Calculated properties

RPBE run on corundum-type Rh2O3, (0001) facet, 7.0 Å film finished: EA = 4.4 eV
PW91 run on triclinic Sn2Ge5Si5 in P1, neutral silicon antisite on the tin site (SiSn) (site 2 of 2), 36-atom cell, from the pure elements (remark: doubtful: it includes the strain energy of another functional's geometry) finished: ΔE_f = -0.7 eV
DFT-PBE run on tetragonal Ti2CO2 in I-4m2, (1 0 0) facet, 9.8 Å film finished: calculated electronic band gap = 0.2 eV
DFT-PBEsol run on ilmenite CdSnO3, (0001) facet, 10.0 Å film finished: calculated electronic band gap = 1.7 eV; vs experimental value: bulk CdSnO3 (ilmenite, R-3): band gap 3.07 eV
DFT-PBEsol run on monoclinic ordered Mg0.2Zn0.8O in Cm finished: volume = 12 Å3/atom
DFT-PBE run on HfWO4 in Pc finished: DOS within ~0.4 eV of E_F = 0.365 states/eV per atom
DFT-PBE run on trigonal ScCuS2 in P3m1, (11-20) facet, 3.8 Å film finished: avg. NN distance r_NN = 2.303 Å, geometric slab thickness excluding atomic radii = 2.431 Å, shortest interatomic distance = 2.253 Å
DFT-PBEsol run on defect chalcopyrite CdGa2Se4, neutral missing cadmium atom (VCd), under +3% of biaxial strain in the (001) plane, 35-atom cell (remark: doubtful: the moment doesn't fit the electron count, so bands are partly filled on this k-mesh) finished: cell spin magnetic moment = 1.269 μ_B, largest local magnetic moment (spin contribution) = 0.126 μ_B
HSE06@PBE run on monoclinic ordered W0.5Mo0.5S0.5Te1.5 in Cm, 2D form, 2 layers finished: calculated electronic band gap = 1.2 eV
TPSS run on Pd4Ni2SnGe2 in Pm finished: DOS within ~0.4 eV of E_F = 0.301 states/eV per atom
DFT-PBEsol run on monoclinic Be5CdO6 in Cm, neutral missing beryllium atom (VBe) (site 1 of 5), 36-atom cell finished: calculated widest gap in the density of states around E_F = 2.936 eV, calculated HOMO-LUMO gap = 0.021 eV
DFT-r2SCAN run on orthorhombic RhIrO4 in Cmmm, neutral missing iridium atom (VIr), 24-atom cell finished: DOS within ~0.4 eV of E_F = 0.612 states/eV per atom